Mg4CaZnCl12, sheet
functional: DFT-r2SCAN
energy of mixing from Mg2CaCl6 and Mg2ZnCl6 as such sheets: 5.700 meV/atom